Within r2SCAN+D3(BJ)-ATM, the (110) face of LaIrP in I4_1md, #109 (8.7 Å slab) (remark: doubtful: it includes the strain energy of another functional's geometry) is found to have a surface energy per unit area of 1.32 J/m².
The (11-20) face of ordered Ga0.5Al0.5N in P3m1, #156 (6.3 Å slab) was studied in PBE (remark: doubtful: it includes the strain energy of another functional's geometry), where its surface energy per unit area equals 2.00 J/m².
Within PET-OMat-S (machine-learned potential), the (110) face of HfCoSi in F-43m, #216 (8.1 Å slab) is found to have a surface energy per unit area of 1.59 J/m².
Within PBE+D3(BJ), the (001) surface of BaS2 in Cmcm (9.0 Å film) is found to have a surface energy per unit area of 0.53 J/m².
Within PBE+D4, the (10-10) face of zincite (zinc monoxide) (8.4 Å slab) (remark: doubtful: it includes the strain energy of another functional's geometry) is found to have a surface energy per unit area of 1.19 J/m².
The (100) surface of PtPdSi2 in Pmn21 (5.3 Å film) was studied in PBE (remark: doubtful: it includes the strain energy of another functional's geometry), where its surface energy per unit area equals 1.38 J/m².
Within MACE-MPA-0 (machine-learned potential), the (010) face of AgCu2Sn in P2_1/m, #11 (4.5 Å slab) is found to have a surface energy per unit area of 0.65 J/m².
The (001) face of MgCuAl2 in Cmcm, #63 (3.6 Å slab) was studied in PBE+D3(BJ) (remark: doubtful: it includes the strain energy of another functional's geometry), where its surface energy per unit area equals 1.79 J/m².
Within PET-OMat-S (machine-learned potential), the (001) face of Sc2AlAs3 in Immm, #71 (11.5 Å slab) is found to have a surface energy per unit area of 1.01 J/m².
Within LDA, the (111) face of bcc elemental tantalum (13.3 Å slab) (remark: doubtful: it includes the strain energy of another functional's geometry) is found to have a surface energy per unit area of 3.07 J/m². Measurements on Ta (bcc, Im-3m) find a mean surface energy of 2.8 J/m².
The (11-20) face of InAlSbBi in R3m, #160 (9.2 Å slab) was studied in PBE+D3(BJ), where its surface energy per unit area equals 0.56 J/m².
Within optB88-vdW, the (111) face of bcc columbium (4.8 Å slab) (remark: doubtful: it includes the strain energy of another functional's geometry) is found to have a surface energy per unit area of 2.49 J/m². When Nb (Im-3m) is measured, the mean surface energy is 2.21 J/m² (at melting point, in vacuum, zero creep).
Within PBEsol, the (11-20) face of La2CCl in R-3m, #166 (3.8 Å slab) is found to have a surface energy per unit area of 0.80 J/m².
The (10-10) face of ordered Sc0.5Al0.5N in R-3m, #166 (4.4 Å slab) was studied in RPBE (remark: doubtful: it includes the strain energy of another functional's geometry), where its surface energy per unit area equals 2.34 J/m².
Within SevenNet-0 (machine-learned potential), the (110) face of fct PtFe (5.7 Å slab) is found to have a surface energy per unit area of 1.78 J/m².
The (11-20) face of SrAl2Si2 in P-3m1, #164 (12.5 Å slab) was studied in LDA (VWN) (remark: doubtful: it includes the strain energy of another functional's geometry), where its surface energy per unit area equals 0.93 J/m².
The (11-20) face of WZ indium monoarsenide (6.4 Å slab) was studied in LDA, where its surface energy per unit area equals 0.62 J/m². Experimentally, InAs (F-43m) has a surface energy of 0.43 J/m² (single crystal, (110) face, indentation).
Within PBE, the (11-20) surface of Cd3HgZnTe5 in R3m (4.6 Å film) is found to have a surface energy per unit area of 0.14 J/m².
The (100) face of cotunnite (plumbous chloride) (7.5 Å slab) was studied in WC (remark: doubtful: it includes the strain energy of another functional's geometry), where its surface energy per unit area equals 0.59 J/m².
The (100) face of SrCu2O3 in Pmmn, #59 (5.9 Å slab) was studied in PBEsol, where its surface energy per unit area equals 0.95 J/m².
The (010) face of HfPtSi2 in Pmc2_1, #26 (13.6 Å slab) was studied in MACE-MPA-0 (machine-learned potential), where its surface energy per unit area equals 2.27 J/m².
The (001) face of Hf2TaC3 in I4/mmm, #139 (20.4 Å slab) was studied in PBEsol, where its surface energy per unit area equals 1.90 J/m².
The (110) surface of L10 NiFe in P4/mmm (8.7 Å film) was studied in RPBE (remark: doubtful: it includes the strain energy of another functional's geometry), where its surface energy per unit area equals 2.04 J/m².
Within CHGNet 0.3.0 (machine-learned potential), the (11-20) surface of CuPt-ordered In2AsSb in R3m (6.7 Å film) is found to have a surface energy per unit area of 0.14 J/m².
Within r2SCAN+D4, the (11-20) face of ordered In0.5Al0.5N in R-3m, #166 (7.7 Å slab) is found to have a surface energy per unit area of 2.37 J/m².
Within rigid-ion Morse (force field), the (010) face of ordered Ge0.5Si0.5O2 in Cmmm, #65 (6.2 Å slab) is found to have a surface energy per unit area of 1.68 J/m².
Within PW91, the (10-10) face of wurtzite cadmium(II) telluride in P6_3mc, #186 (8.1 Å slab) (remark: doubtful: it includes the strain energy of another functional's geometry) is found to have a surface energy per unit area of 0.22 J/m².
Within PBE, the (11-20) face of ordered ZnS0.8Se0.2 in R3m, #160 (3.9 Å slab) is found to have a surface energy per unit area of 0.28 J/m².
The (010) face of CoNiSi2 in Pmc2_1, #26 (5.7 Å slab) was studied in SevenNet-l3i5 (machine-learned potential), where its surface energy per unit area equals 2.54 J/m².
The (11-20) surface of Cu5Zn2 in R-3m (5.3 Å film) was studied in PBE, where its surface energy per unit area equals 1.30 J/m².
The (11-20) face of Ca3SSe2 in P-6m2, #187 (6.1 Å slab) was studied in PET-OMat-S (machine-learned potential), where its surface energy per unit area equals 0.73 J/m².
Within PBE, the (010) face of ordered Ga0.5Al0.5P0.75As0.25 in Cm, #8 (9.8 Å slab) is found to have a surface energy per unit area of 0.77 J/m².